GGA-PBE predicts that ReRh (P4/mmm) (under uniaxial strain of +1% in the [110] direction) has a density of electronic states g(E) within roughly 0.2 eV on either side of the Fermi level of 0.964 states/eV per atom, an avg. Fermi velocity v_F of 4.973 10⁵ m/s, an energy difference ΔE with respect to the unstrained lattice of 1.536 meV/atom and a uniaxial tensile stress (negative in compression) of 3.313 GPa.
GGA-PBEsol gives PdPtGeSi (Pm) a density of electronic states g(E) within roughly 0.2 eV on either side of the Fermi level of 0.275 states/eV per atom.
GGA-PBE gives TiReS3Te (P3m1) a density of electronic states g(E) within roughly 0.2 eV on either side of the Fermi level of 0.798 states/eV per atom.
GGA-PBEsol gives Co3Fe4Rh (P4/mmm) (biaxially strained by -3.6% in the (001) plane, cell otherwise fixed) a density of electronic states g(E) within roughly 0.2 eV on either side of the Fermi level of 0.876 states/eV per atom, a spin polarisation of the electronic states near the Fermi level of -56.65 %, a maximum spin magnetic moment on a single atom of 2.702 μ_B, an energy difference ΔE with respect to the unstrained lattice of 47.47 meV/atom and an average in-plane normal stress (+ tensile, − compressive) of -19.85 GPa.
r²SCAN gives Ge9C (Cm) (+1.5% biaxial strain in the (010) plane) a density of electronic states g(E) within roughly 0.2 eV on either side of the Fermi level of 0.054 states/eV per atom.
r²SCAN predicts that B4C4HfSr (P4/m) has a density of electronic states g(E) within roughly 0.2 eV on either side of the Fermi level of 0.083 states/eV per atom.
GGA-PBEsol predicts that C2MoSi (P3m1) (under uniaxial strain of +3% in the [0001] direction, other dimensions fixed) has a density of electronic states g(E) within roughly 0.2 eV on either side of the Fermi level of 0.298 states/eV per atom, an avg. Fermi velocity v_F of 3.773 10⁵ m/s, an energy difference ΔE with respect to the unstrained lattice of 14.22 meV/atom and a uniaxial tensile stress (negative in compression) of 12.73 GPa.
GGA-PBEsol gives In4GaPAs4 (I4mm) a density of electronic states g(E) within roughly 0.2 eV on either side of the Fermi level of 0.540 states/eV per atom.